compound & symmetry & functional & mean Bader basin volume (Cu) [Å³] & mean Bader basin volume (Ti) [Å³] & mean Bader basin volume (Te) [Å³] \\
\hline
CuTiTe2 & P21/m & r2SCAN meta-GGA & 14.8 & 11.8 & 33.7 \\